Calculated properties

- lead yttrium bromide PbY$_{2}$Br$_{2}$ (R$\bar{3}$m): r2SCAN+rVV10 calculated bandgap 0.14 eV
- intermetallic Ba$_{5}$CaMg$_{4}$ (P4/mmm): r2SCAN per-atom electron population of the occupied Ba(5p) states 6.0, DOS-weighted average of E − E$_{F}$ over occupied Ba 5p states -14.29 eV
- lithium iron chromium oxide Li$_{3}$Fe$_{4}$CrO$_{8}$ (C2/m): r2SCAN+U shifted to the HSE06 gap RI at 589 nm (vibration direction 5° from a) 2.15, refractive index (589 nm, nearly ⊥ ab plane) 2.25, b-axis refractive index at 589 nm 2.27
- Ba2CaC6O6N6 (R-3): r2SCAN second-order elastic constant C$_{11}$ 163 GPa, second-order elastic constant C$_{12}$ 54.1 GPa, second-order elastic constant C$_{13}$ 33.4 GPa, second-order elastic constant C$_{33}$ 53.7 GPa, second-order elastic constant C$_{44}$ 10.6 GPa, second-order elastic constant C$_{14}$ -6.8 GPa